Relaxed structures from a DFT study of these cases:
- the reaction Hf(dmae)* + F* + Hdmae(g) → Hf(dmae)2* + HF(g) (dmae = 2-dimethylaminoethoxide) at a top Hf atom (originally bonded to 6 F) on HfF4(100)
- the reaction Hf(dmae)2* + 2 F* → Hf vacancy + HfF2(dmae)2(g) (dmae = 2-dimethylaminoethoxide) at a top Hf atom (originally bonded to 6 F) on HfF4(100)
- the reaction Hf* + 4 F* → Hf vacancy + HfF4(g) at a top Hf atom (originally bonded to 6 F) on HfF4(100)
- the reaction Hf* + 4 F* + 2 Hdmae(g) → Hf vacancy + HfF2(dmae)2(g) + 2 HF(g) (dmae = 2-dimethylaminoethoxide) at a top Hf atom (originally bonded to 6 F) on HfF4(100)
- the etch reaction HfF4(s) + 2 Hdmae(g) → HfF2(dmae)2(g) + 2 HF(g) (dmae = 2-dimethylaminoethoxide) of bulk HfF4 (C2/c)
- a top Hf atom (originally bonded to 6 F) carrying 1 dmae (the surface has 1 F fewer; dmae = 2-dimethylaminoethoxide) on HfF4(100)
- a top Hf atom (originally bonded to 6 F) carrying 2 dmae (the surface has 2 F fewer; dmae = 2-dimethylaminoethoxide) on HfF4(100)

They can include metastable forms and reference structures, such as a clean host or a free molecule. Learned potentials proposed many of the starting structures, and made any amorphous part.

A slab (C8F126H20Hf32N2O2), relaxed in r2SCAN+rVV10 with the first 54 atoms held:
190
Lattice="12.5099 0 0 -3.1301 12.1119 0 0 0 32.5" pbc="T T F"
F 6.862 3.337 6
F -0.847 4.198 6.009
F -0.958 9.393 6
F 3.844 10.254 6.009
F 12.185 1.041 6.611
F 3.534 3.062 6.595
F 4.365 7.097 6.611
F 8.224 9.118 6.595
F 9.27 5.714 6.898
F 1.45 11.769 6.898
F 7.005 0.626 7.086
F -0.815 6.682 7.086
F 9.272 3.13 7.294
F 1.452 9.186 7.294
Hf 7.364 2.529 7.61
Hf 10.753 4.718 7.566
Hf -0.456 8.585 7.61
Hf 2.933 10.774 7.566
F 1.586 2.205 8.095
F 6.276 8.261 8.095
F 4.196 5.037 8.199
F 8.885 11.093 8.199
F 5.468 2.561 8.308
F 10.158 8.617 8.308
F 11.482 2.902 8.389
F 3.661 8.958 8.389
Hf -0.117 1.059 8.47
Hf 3.429 3.119 8.461
Hf 4.573 7.115 8.47
Hf 8.118 9.175 8.461
F 7.421 4.031 8.985
F -0.319 5.206 9.028
F -0.399 10.087 8.985
F 4.371 11.262 9.028
F 1.973 4.347 9.243
F 6.662 10.404 9.243
F 10.512 0.708 9.254
F 3.602 1.217 9.28
F 8.157 1.512 9.276
F 6.129 6.044 9.302
F 2.691 6.764 9.254
F 8.292 7.274 9.28
F 0.337 7.568 9.277
F -1.691 12.1 9.302
F 9.638 5.04 9.384
F 1.818 11.096 9.384
F 0.243 1.979 10.409
F 4.248 3.604 10.396
Hf 7.881 5.522 10.368
Hf 1.084 5.927 10.354
F 4.932 8.034 10.41
F 8.938 9.661 10.396
Hf 0.06 11.578 10.368
Hf 5.774 11.983 10.354
F 7.152 0.316 11.408
F 0.613 4.202 11.446
F 6.285 4.604 11.426
F 2.784 5.403 11.413
F -0.668 6.345 11.416
F -1.531 10.651 11.41
F 7.474 11.46 11.405
F 4.669 0.4 11.494
F 2.289 0.921 11.518
F 9.424 1.509 11.529
F 8.656 3.911 11.464
F 9.341 6.442 11.522
F 6.977 6.98 11.522
F 1.626 7.569 11.504
F 0.845 9.977 11.464
F 5.301 10.261 11.453
F 0.009 0.391 12.347
Hf 0.913 2.278 12.338
Hf 4.382 4.429 12.32
Hf 5.606 8.323 12.334
Hf 9.08 10.485 12.302
F 2.784 3.083 12.359
F 4.694 6.448 12.358
F 7.472 9.142 12.365
F 11.415 2.572 12.713
F 3.604 8.63 12.698
F 9.847 8.625 12.734
F 5.163 2.575 12.761
F -0.27 8.119 13.043
Hf 5.959 0.707 13.103
F 7.544 2.077 13.123
Hf 9.422 2.882 13.133
F 10.336 4.754 13.071
Hf 10.652 6.769 13.12
Hf 1.61 8.912 13.116
F 2.506 10.808 13.079
F 0.885 3.631 13.923
F 5.587 9.663 13.926
F -2.116 10.812 13.919
F 7.87 10.993 13.941
F 4.49 11.829 13.903
F 4.01 0.503 13.963
F 9.739 1.003 14.028
F 1.625 1.227 14.025
F 8.084 4.215 14.028
F 5.68 4.78 13.96
F 3.17 4.907 13.967
F -0.24 5.794 13.987
F 1.897 7.032 14.017
F 0.256 10.198 14.036
F 8.738 6.586 14.068
F 6.3 7.268 14.057
F -1.698 7.576 15.022
F 2.377 9.241 15.022
Hf 6.13 11.327 15.043
F 6.066 1.379 15.051
F 10.17 3.223 15.063
Hf 1.447 5.268 15.11
Hf 7.131 5.694 15.138
Hf -0.654 11.736 15.075
F 2.303 3.601 16.008
F 7.084 9.729 15.964
F 0.69 0.023 16.106
F 8.326 0.766 16.129
F 4.568 10.464 16.146
F 6.742 3.845 16.162
F -0.171 4.421 16.18
F 0.508 6.841 16.188
F -1.093 10.016 16.235
F 1.131 11.242 16.157
F 8.856 5.21 16.273
F 5.437 5.97 16.324
F 10.611 0.026 16.405
F 2.86 1.125 16.419
F 2.804 6.007 16.435
F 7.46 7.241 16.484
Hf 2.677 10.109 16.945
Hf 6.883 1.956 16.97
Hf 10.45 4.119 16.989
Hf -0.949 8.081 16.958
F 3.659 8.295 17.038
F 9.541 8.427 17.042
F 4.885 2.357 17.126
F 11.475 2.297 17.195
F 6.233 0.011 17.348
F 8.789 2.881 17.284
F 10.882 6.134 17.317
F 0.958 8.977 17.278
Hf 12.026 0.433 17.807
Hf 2.884 2.667 17.837
Hf 7.606 8.869 17.824
Hf 4.206 6.497 17.995
F 3.96 4.436 18.06
F 9.051 10.578 18.081
F 1.272 1.227 18.339
F 6.593 10.426 18.393
F 1.46 3.793 18.456
O 5.829 7.881 18.472
H 6.666 4.457 18.72
F -0.986 8.226 18.839
F 2.809 10.025 18.834
F 6.877 2.111 18.853
F 10.501 4.101 18.873
H 7.381 6.072 18.989
O 2.88 6.874 19.265
C 6.803 5.267 19.431
F 11.222 0.697 19.487
F 3.566 1.981 19.468
F 8.364 8.221 19.453
H 0.515 5.772 19.644
H 1.308 8.13 19.621
C 5.53 8.235 19.849
N 5.468 5.753 19.858
H 4.533 8.679 19.874
C 1.868 7.344 20.129
H 4.956 3.726 20.165
H 6.228 8.988 20.209
H 7.354 4.873 20.289
H 0.335 3.709 20.511
C 0.908 6.25 20.545
C 4.842 4.679 20.672
C 5.618 6.969 20.703
H 3.781 4.89 20.822
H 2.353 7.807 20.996
H 0.052 6.737 21.052
H 6.57 6.913 21.237
N 1.508 5.213 21.373
H 4.81 6.971 21.435
C 0.6 4.081 21.499
H 5.356 4.616 21.636
H -0.33 4.353 22.028
H 1.089 3.28 22.056
H 2.599 6.507 22.628
C 1.861 5.705 22.692
H 0.987 6.092 23.245
H 2.3 4.894 23.275

A slab (C8F126H20Hf32N2O2), relaxed in r2SCAN+rVV10 with the first 54 atoms held:
190
Lattice="12.5099 0 0 -3.1301 12.1119 0 0 0 32.5" pbc="T T F"
F 6.862 3.337 6
F -0.847 4.198 6.009
F -0.958 9.393 6
F 3.844 10.254 6.009
F 12.185 1.041 6.611
F 3.534 3.062 6.595
F 4.365 7.097 6.611
F 8.224 9.118 6.595
F 9.27 5.714 6.898
F 1.45 11.769 6.898
F 7.005 0.626 7.086
F -0.815 6.682 7.086
F 9.272 3.13 7.294
F 1.452 9.186 7.294
Hf 7.364 2.529 7.61
Hf 10.753 4.718 7.566
Hf -0.456 8.585 7.61
Hf 2.933 10.774 7.566
F 1.586 2.205 8.095
F 6.276 8.261 8.095
F 4.196 5.037 8.199
F 8.885 11.093 8.199
F 5.468 2.561 8.308
F 10.158 8.617 8.308
F 11.482 2.902 8.389
F 3.661 8.958 8.389
Hf -0.117 1.059 8.47
Hf 3.429 3.119 8.461
Hf 4.573 7.115 8.47
Hf 8.118 9.175 8.461
F 7.421 4.031 8.985
F -0.319 5.206 9.028
F -0.399 10.087 8.985
F 4.371 11.262 9.028
F 1.973 4.347 9.243
F 6.662 10.404 9.243
F 10.512 0.708 9.254
F 3.602 1.217 9.28
F 8.157 1.512 9.276
F 6.129 6.044 9.302
F 2.691 6.764 9.254
F 8.292 7.274 9.28
F 0.337 7.568 9.277
F -1.691 12.1 9.302
F 9.638 5.04 9.384
F 1.818 11.096 9.384
F 0.243 1.979 10.409
F 4.248 3.604 10.396
Hf 7.881 5.522 10.368
Hf 1.084 5.927 10.354
F 4.932 8.034 10.41
F 8.938 9.661 10.396
Hf 0.06 11.578 10.368
Hf 5.774 11.983 10.354
F 7.152 0.317 11.409
F 0.613 4.202 11.446
F 6.285 4.604 11.425
F 2.784 5.403 11.412
F -0.669 6.345 11.415
F -1.531 10.651 11.41
F 7.474 11.46 11.405
F 4.67 0.4 11.494
F 2.289 0.921 11.518
F 9.423 1.51 11.53
F 8.656 3.911 11.463
F 9.341 6.442 11.523
F 6.977 6.979 11.521
F 1.626 7.569 11.504
F 0.845 9.977 11.464
F 5.301 10.261 11.452
F 0.009 0.391 12.345
Hf 0.913 2.278 12.338
Hf 4.382 4.429 12.32
Hf 5.606 8.323 12.334
Hf 9.08 10.484 12.302
F 2.784 3.083 12.359
F 4.694 6.448 12.358
F 7.472 9.142 12.364
F 11.415 2.572 12.714
F 3.604 8.631 12.698
F 9.848 8.625 12.733
F 5.164 2.575 12.76
F -0.27 8.119 13.042
Hf 5.959 0.707 13.103
F 7.544 2.077 13.127
Hf 9.422 2.883 13.132
F 10.337 4.754 13.07
Hf 10.652 6.769 13.12
Hf 1.609 8.913 13.115
F 2.506 10.808 13.079
F 0.885 3.632 13.922
F 5.588 9.663 13.926
F -2.116 10.813 13.919
F 7.87 10.993 13.941
F 4.491 11.829 13.901
F 4.009 0.504 13.963
F 9.74 1.003 14.028
F 1.625 1.227 14.025
F 8.085 4.218 14.023
F 5.68 4.781 13.96
F 3.17 4.907 13.966
F -0.24 5.795 13.987
F 1.896 7.033 14.017
F 0.257 10.198 14.035
F 8.74 6.588 14.07
F 6.301 7.268 14.056
F -1.696 7.577 15.022
F 2.375 9.241 15.023
Hf 6.13 11.327 15.042
F 6.065 1.376 15.053
F 10.167 3.224 15.064
Hf 1.447 5.268 15.109
Hf 7.131 5.694 15.138
Hf -0.654 11.736 15.076
F 2.304 3.601 16.005
F 7.084 9.73 15.965
F 0.691 0.023 16.107
F 8.326 0.765 16.13
F 4.568 10.464 16.145
F 6.742 3.841 16.157
F -0.172 4.421 16.177
F 0.508 6.841 16.189
F -1.092 10.015 16.235
F 1.131 11.243 16.158
F 8.854 5.208 16.275
F 5.439 5.968 16.326
F 10.612 0.027 16.404
F 2.86 1.126 16.419
F 2.806 6.007 16.433
F 7.46 7.243 16.482
Hf 2.678 10.108 16.945
Hf 6.883 1.955 16.972
Hf 10.449 4.118 16.989
Hf -0.948 8.08 16.959
F 3.661 8.294 17.033
F 9.543 8.426 17.044
F 4.885 2.357 17.129
F 11.475 2.296 17.194
F 8.789 2.88 17.286
F 10.881 6.133 17.313
F 0.958 8.978 17.279
F 6.233 0.01 17.351
Hf 12.025 0.433 17.808
Hf 2.883 2.668 17.837
Hf 7.607 8.87 17.824
Hf 4.207 6.498 17.994
F 3.959 4.437 18.059
F 9.053 10.578 18.082
F 1.272 1.227 18.339
F 6.596 10.429 18.393
F 1.455 3.793 18.45
O 5.829 7.883 18.469
H 6.669 4.455 18.718
F -0.984 8.221 18.84
F 2.814 10.019 18.833
F 6.877 2.109 18.854
F 10.502 4.1 18.873
H 7.381 6.073 18.979
O 2.88 6.875 19.262
C 6.806 5.269 19.426
F 11.221 0.698 19.487
F 3.561 1.984 19.47
F 8.362 8.221 19.454
H 0.513 5.774 19.646
H 1.311 8.13 19.63
C 5.531 8.235 19.848
N 5.471 5.753 19.854
H 4.534 8.679 19.874
C 1.871 7.341 20.133
H 4.963 3.725 20.16
H 6.228 8.988 20.208
H 7.36 4.88 20.285
H 0.331 3.708 20.502
C 0.912 6.245 20.548
C 4.845 4.678 20.667
C 5.62 6.969 20.701
H 3.783 4.886 20.813
H 2.36 7.799 21
H 0.061 6.731 21.062
H 6.573 6.913 21.234
N 1.514 5.202 21.366
H 4.813 6.97 21.433
C 0.605 4.071 21.49
H 5.357 4.617 21.632
H 1.098 3.264 22.036
H -0.32 4.34 22.03
H 2.62 6.483 22.62
C 1.879 5.685 22.685
H 1.01 6.072 23.247
H 2.319 4.868 23.259

A slab (C8F126H20Hf32N2O2), relaxed in r2SCAN+rVV10 with the first 54 atoms held:
190
Lattice="12.5099 0 0 -3.1301 12.1119 0 0 0 32.5" pbc="T T F"
F 6.862 3.337 6
F -0.847 4.198 6.009
F -0.958 9.393 6
F 3.844 10.254 6.009
F 12.185 1.041 6.611
F 3.534 3.062 6.595
F 4.365 7.097 6.611
F 8.224 9.118 6.595
F 9.27 5.714 6.898
F 1.45 11.769 6.898
F 7.005 0.626 7.086
F -0.815 6.682 7.086
F 9.272 3.13 7.294
F 1.452 9.186 7.294
Hf 7.364 2.529 7.61
Hf 10.753 4.718 7.566
Hf -0.456 8.585 7.61
Hf 2.933 10.774 7.566
F 1.586 2.205 8.095
F 6.276 8.261 8.095
F 4.196 5.037 8.199
F 8.885 11.093 8.199
F 5.468 2.561 8.308
F 10.158 8.617 8.308
F 11.482 2.902 8.389
F 3.661 8.958 8.389
Hf -0.117 1.059 8.47
Hf 3.429 3.119 8.461
Hf 4.573 7.115 8.47
Hf 8.118 9.175 8.461
F 7.421 4.031 8.985
F -0.319 5.206 9.028
F -0.399 10.087 8.985
F 4.371 11.262 9.028
F 1.973 4.347 9.243
F 6.662 10.404 9.243
F 10.512 0.708 9.254
F 3.602 1.217 9.28
F 8.157 1.512 9.276
F 6.129 6.044 9.302
F 2.691 6.764 9.254
F 8.292 7.274 9.28
F 0.337 7.568 9.277
F -1.691 12.1 9.302
F 9.638 5.04 9.384
F 1.818 11.096 9.384
F 0.243 1.979 10.409
F 4.248 3.604 10.396
Hf 7.881 5.522 10.368
Hf 1.084 5.927 10.354
F 4.932 8.034 10.41
F 8.938 9.661 10.396
Hf 0.06 11.578 10.368
Hf 5.774 11.983 10.354
F 7.15 0.315 11.403
F 0.611 4.203 11.447
F 6.281 4.605 11.422
F 2.782 5.404 11.417
F -0.666 6.348 11.417
F -1.529 10.65 11.409
F 7.475 11.46 11.403
F 4.669 0.396 11.496
F 2.289 0.921 11.517
F 9.425 1.508 11.532
F 8.652 3.912 11.465
F 9.342 6.446 11.519
F 6.975 6.979 11.521
F 1.624 7.572 11.502
F 0.849 9.978 11.465
F 5.301 10.261 11.451
F 0.009 0.392 12.343
Hf 0.912 2.279 12.338
Hf 4.381 4.428 12.321
Hf 5.606 8.323 12.334
Hf 9.081 10.486 12.302
F 2.782 3.084 12.354
F 4.691 6.449 12.364
F 7.472 9.142 12.363
F 11.417 2.572 12.714
F 3.603 8.632 12.7
F 9.85 8.627 12.733
F 5.162 2.574 12.758
Hf 5.963 0.707 13.1
F 7.544 2.08 13.114
Hf 9.424 2.883 13.134
F 10.335 4.754 13.058
Hf 10.651 6.769 13.12
F -0.268 8.116 13.052
Hf 1.609 8.912 13.117
F 2.51 10.808 13.092
F 0.886 3.632 13.929
F 5.691 4.775 13.949
F 5.586 9.661 13.924
F -2.119 10.819 13.918
F 7.865 10.997 13.937
F 4.504 11.833 13.889
F 4.015 0.514 13.967
F 9.739 1.013 14.04
F 1.627 1.231 14.023
F 8.09 4.206 14.038
F 3.175 4.885 13.982
F -0.251 5.789 13.997
F 1.898 7.019 14.003
F 0.255 10.21 14.024
F 8.737 6.582 14.062
F 6.308 7.27 14.051
F 6.084 1.374 15.048
F -1.705 7.575 15.021
F 2.356 9.227 15.032
Hf 6.127 11.324 15.043
F 10.186 3.24 15.061
Hf 1.443 5.271 15.112
Hf 7.133 5.694 15.134
Hf -0.652 11.743 15.073
F 7.077 9.725 15.961
F 0.693 0.027 16.106
F 8.329 0.75 16.141
F 2.258 3.602 16.055
F 4.552 10.458 16.131
F 6.735 3.852 16.175
F -0.168 4.435 16.208
F 0.504 6.853 16.183
F -1.097 10.021 16.219
F 1.133 11.245 16.155
F 8.859 5.217 16.271
F 5.414 5.979 16.272
F 10.619 0.026 16.399
F 2.856 1.128 16.42
F 2.808 6.003 16.423
F 7.446 7.23 16.493
Hf 6.888 1.951 16.97
Hf 10.445 4.128 16.993
Hf -0.962 8.093 16.956
F 3.658 8.295 17.049
F 9.521 8.436 17.011
Hf 2.668 10.103 16.953
F 4.889 2.322 17.106
F 11.464 2.305 17.202
F 8.788 2.878 17.266
F 10.881 6.149 17.332
F 0.94 8.983 17.281
F 6.24 0.001 17.364
Hf 12.028 0.441 17.804
Hf 7.606 8.875 17.824
Hf 2.912 2.669 17.851
F 4.048 4.416 18.011
Hf 4.242 6.486 17.971
F 9.052 10.585 18.077
F 1.262 1.276 18.326
F 6.588 10.433 18.383
O 5.833 7.882 18.462
F 1.586 3.832 18.61
H 6.668 4.441 18.79
F -1.063 8.308 18.827
F 2.771 10.005 18.845
F 6.876 2.121 18.851
F 10.464 4.112 18.875
H 7.367 6.073 19.007
H 0.822 6.346 19.015
O 2.821 6.751 19.163
F 11.22 0.686 19.483
F 3.619 1.933 19.45
C 6.792 5.279 19.471
F 8.353 8.235 19.459
H 1.251 7.953 19.637
C 1.515 6.894 19.664
C 5.486 8.247 19.829
H 4.474 8.657 19.818
N 5.451 5.772 19.874
H 4.886 3.756 20.183
H 6.149 9.03 20.192
H 7.341 4.923 20.348
C 4.817 4.712 20.694
C 5.582 7.001 20.707
H 3.779 4.977 20.876
H 1.531 5.243 21.018
C 1.382 6.326 21.061
H 6.532 6.961 21.245
H 2.359 8.847 21.244
H 0.336 6.497 21.383
H 4.751 7.007 21.416
H 5.346 4.633 21.649
N 2.338 6.885 22.008
C 2.168 8.32 22.179
H 1.153 8.585 22.524
H 2.882 8.679 22.922
H 2.394 5.13 23.145
C 2.229 6.2 23.284
H 1.238 6.334 23.753
H 2.985 6.581 23.974

A slab (C8F126H20Hf32N2O2), relaxed in r2SCAN+rVV10 with the first 54 atoms held:
190
Lattice="12.5099 0 0 -3.1301 12.1119 0 0 0 32.5" pbc="T T F"
F 6.862 3.337 6
F -0.847 4.198 6.009
F -0.958 9.393 6
F 3.844 10.254 6.009
F 12.185 1.041 6.611
F 3.534 3.062 6.595
F 4.365 7.097 6.611
F 8.224 9.118 6.595
F 9.27 5.714 6.898
F 1.45 11.769 6.898
F 7.005 0.626 7.086
F -0.815 6.682 7.086
F 9.272 3.13 7.294
F 1.452 9.186 7.294
Hf 7.364 2.529 7.61
Hf 10.753 4.718 7.566
Hf -0.456 8.585 7.61
Hf 2.933 10.774 7.566
F 1.586 2.205 8.095
F 6.276 8.261 8.095
F 4.196 5.037 8.199
F 8.885 11.093 8.199
F 5.468 2.561 8.308
F 10.158 8.617 8.308
F 11.482 2.902 8.389
F 3.661 8.958 8.389
Hf -0.117 1.059 8.47
Hf 3.429 3.119 8.461
Hf 4.573 7.115 8.47
Hf 8.118 9.175 8.461
F 7.421 4.031 8.985
F -0.319 5.206 9.028
F -0.399 10.087 8.985
F 4.371 11.262 9.028
F 1.973 4.347 9.243
F 6.662 10.404 9.243
F 10.512 0.708 9.254
F 3.602 1.217 9.28
F 8.157 1.512 9.276
F 6.129 6.044 9.302
F 2.691 6.764 9.254
F 8.292 7.274 9.28
F 0.337 7.568 9.277
F -1.691 12.1 9.302
F 9.638 5.04 9.384
F 1.818 11.096 9.384
F 0.243 1.979 10.409
F 4.248 3.604 10.396
Hf 7.881 5.522 10.368
Hf 1.084 5.927 10.354
F 4.932 8.034 10.41
F 8.938 9.661 10.396
Hf 0.06 11.578 10.368
Hf 5.774 11.983 10.354
F 7.152 0.318 11.406
F 0.612 4.202 11.447
F 6.284 4.603 11.423
F 2.783 5.403 11.415
F -0.668 6.346 11.416
F -1.529 10.65 11.409
F 7.474 11.46 11.405
F 4.67 0.398 11.496
F 2.29 0.922 11.518
F 9.424 1.509 11.532
F 8.655 3.91 11.464
F 9.341 6.443 11.522
F 6.977 6.979 11.521
F 1.625 7.569 11.505
F 0.848 9.977 11.465
F 5.3 10.261 11.452
F 0.01 0.392 12.344
Hf 0.913 2.278 12.338
Hf 4.382 4.428 12.32
Hf 5.606 8.323 12.334
Hf 9.081 10.485 12.302
F 2.783 3.084 12.358
F 4.693 6.448 12.359
F 7.472 9.142 12.363
F 11.416 2.571 12.716
F 3.603 8.631 12.699
F 9.849 8.626 12.733
F 5.164 2.574 12.76
F -0.269 8.118 13.047
Hf 5.961 0.707 13.102
F 7.544 2.078 13.125
Hf 9.423 2.883 13.132
F 10.338 4.753 13.065
Hf 10.653 6.769 13.119
Hf 1.61 8.913 13.117
F 2.509 10.808 13.086
F 0.885 3.634 13.925
F 5.587 9.661 13.924
F -2.116 10.817 13.918
F 7.867 10.994 13.939
F 4.498 11.83 13.894
F 4.012 0.509 13.965
F 9.74 1.008 14.035
F 1.626 1.23 14.024
F 8.088 4.215 14.026
F 5.686 4.777 13.952
F 3.173 4.899 13.975
F -0.244 5.794 13.992
F 1.897 7.028 14.015
F 0.257 10.204 14.031
F 8.739 6.586 14.067
F 6.305 7.268 14.052
F -1.699 7.575 15.02
F 2.368 9.234 15.028
Hf 6.128 11.326 15.041
F 6.073 1.368 15.053
F 10.173 3.232 15.064
Hf 1.446 5.27 15.113
Hf 7.132 5.693 15.133
Hf -0.652 11.741 15.076
F 2.281 3.598 16.026
F 7.078 9.727 15.961
F 0.692 0.027 16.106
F 8.328 0.756 16.137
F 4.561 10.457 16.138
F 6.738 3.84 16.159
F -0.172 4.426 16.193
F 0.505 6.844 16.192
F -1.097 10.019 16.224
F 1.133 11.244 16.158
F 8.853 5.212 16.275
F 5.422 5.969 16.29
F 10.616 0.025 16.4
F 2.857 1.126 16.423
F 2.806 6.001 16.437
F 7.446 7.236 16.487
Hf 6.885 1.948 16.973
Hf 10.446 4.124 16.99
Hf -0.958 8.088 16.955
F 3.655 8.287 17.049
F 9.526 8.431 17.013
Hf 2.674 10.102 16.951
F 4.888 2.329 17.123
F 11.466 2.3 17.198
F 8.788 2.88 17.279
F 10.878 6.142 17.325
F 0.943 8.981 17.275
F 6.241 0 17.363
Hf 12.025 0.437 17.806
Hf 2.897 2.672 17.845
Hf 7.61 8.876 17.82
F 4.016 4.42 18.029
Hf 4.238 6.486 17.984
F 9.059 10.581 18.075
F 1.261 1.261 18.331
F 6.6 10.435 18.392
F 1.523 3.83 18.52
O 5.833 7.891 18.465
H 6.701 4.476 18.649
F -1.047 8.282 18.829
F 2.787 10 18.84
F 6.88 2.112 18.855
F 10.488 4.107 18.875
H 7.415 6.089 18.933
O 2.86 6.778 19.221
H 0.878 6.313 19.315
C 6.848 5.274 19.372
F 11.218 0.684 19.485
F 3.577 1.964 19.468
H 1.283 8.029 19.541
F 8.363 8.228 19.451
N 5.519 5.745 19.834
C 1.586 7.009 19.779
C 5.527 8.223 19.847
H 4.508 8.615 19.88
H 5.01 3.714 20.119
H 7.418 4.868 20.212
H 6.189 9.008 20.206
H 0.387 4.624 20.48
C 4.923 4.657 20.65
C 5.678 6.956 20.688
H 3.874 4.88 20.859
H 6.654 6.917 21.179
C 1.592 6.851 21.285
C 0.686 4.628 21.525
H 4.9 6.935 21.45
H 5.482 4.57 21.588
N 1.841 5.491 21.733
H 0.63 7.242 21.669
H 2.378 7.498 21.688
H 0.946 3.604 21.797
H -0.177 4.944 22.138
C 2.238 5.468 23.129
H 3.137 6.071 23.273
H 2.459 4.443 23.429
H 1.452 5.859 23.8
